With DFT (r2SCAN), we obtain for LaPtSi2 (Cmcm, orthorhombic) a ΔSC of 0.022 meV, a λL of 50 nm, a ξ of 5000 nm, a renormalized Sommerfeld coefficient γ0(1 + λep) of 4.0 mJ/(K² mol of formula units), a sum of the spin-up and spin-down DOS at the Fermi energy of 0.31 per eV per atom and a ħω_p of 4.6 eV. Calculations on ThPd2Si2 (I4/mmm, tetragonal) with DFT (r2SCAN) yield a ΔSC of 0.042 meV, a λL of 47 nm, a ξ of 2200 nm, a renormalized Sommerfeld coefficient γ0(1 + λep) of 7.0 mJ/(K² mol of formula units), a sum of the spin-up and spin-down DOS at the Fermi energy of 0.43 per eV per atom and a ħω_p of 4.9 eV. With DFT (r2SCAN), we obtain for Zr10Ga6N (P-31m) a ΔSC of 1.1 meV, a relative variation of the superconducting energy gap Δ of 41 %, a λL of 110 nm, a ξ of 23 nm, a renormalized Sommerfeld coefficient γ0(1 + λep) of 68 mJ/(K² mol of formula units) and a sum of the spin-up and spin-down DOS at the Fermi energy of 0.90 per eV per atom. Calculations on BaPd5 (P6/mmm, hexagonal) with DFT (r2SCAN) yield a ΔSC of 0.019 meV, a λL of 55 nm, a ξ of 3100 nm, a renormalized Sommerfeld coefficient γ0(1 + λep) of 18 mJ/(K² mol of formula units), a sum of the spin-up and spin-down DOS at the Fermi energy of 0.90 per eV per atom and a ħω_p of 4.2 eV.